With PBE, we obtain for As2Mg5O10 (#2) a calculated density of 3.81 g/cm³, an energy relative to competing phases of 78 meV per atom and a cohesive energy of 4.73 eV per atom.
Calculations on La2V2O3Se2 (I4/mmm) with r2SCAN yield an atomic volume of 17.2 Å3/atom.
Calculations on Cl2IW (#63) with r2SCAN+U yield a ΔH_f of -0.76 eV per atom.
Calculations on LuO2Tl (#166) with r2SCAN yield a ΔH_f of -2.56 eV per atom.
Calculations on Br9Cs2In3 (#150) with HSE06 yield a calculated band-gap energy of 1.87 eV.
With HSE06, we obtain for Ba2OTe (#15) a calculated smallest direct band-gap energy E_g,dir of 2.95 eV and a calculated density of 4.99 g/cm³. In the lab, Ba2OTe (P4/nmm) shows an optical gap of 3.0 eV (approximate value).
Calculations on rock-salt AgCl (Fm-3m) with r2SCAN yield an ion-clamped dielectric constant (r²SCAN) of 4.60. In experiments on it, the electronic permittivity is 4 (NaCl type, infrared reflectivity oscillator fit).
With r2SCAN+rVV10, we obtain for EuH3O3 (#11) a calculated density of 4.81 g/cm³, an energy relative to competing phases of 25 meV per atom and a cohesive energy of 4.42 eV per atom. In the lab, EuH3O3 (P63/m) shows a density of 5.37 g/cm³.
Calculations on F6Ge2Mg (#15) with PBE yield a calculated density of 2.47 g/cm³, an energy relative to competing phases of 6 meV per atom and a cohesive energy of 4.35 eV per atom.
Calculations on F4NiRb (#140) with r2SCAN (remark: the magnetic order is undecided) yield a magnetization M of 0.17 μB per atom.
Calculations on C18Lu10MgMn12 (#217) with r2SCAN yield a maximum atomic magnetic moment μ_max of 1.68 μ_B, a μ_0M_s of 0.00 T, an absolute value of the spin polarization at E_F of 0.0 % and an energy advantage of parallel spin alignment over the best alternative arrangement of -113 meV per magnetic atom.
Calculations on Be2F7O6P3 (#24) with HSE06 yield a calculated band-gap energy of 8.26 eV.
With r2SCAN+U, we obtain for Li4Cr2TcO7 (P1) a magnetization M of 0.21 μB per atom.
With PBE, we obtain for BiCrOS2 (Pnma) a calculated band-gap energy of 0.60 eV.
Calculations on AuCsNaP (#63) with PBE yield an atomic volume of 34.6 Å3/atom.
Calculations on KS6ScSn2 (#12) with r2SCAN+rVV10 yield an atomic volume of 27.3 Å3/atom.